Computed values

We ran MS1 on Ti4CuNiAl6 [P-3m1] (remark: doubtful: it includes the strain energy of another functional's geometry) and found that its formation energy from the elements is -0.47 eV per atom.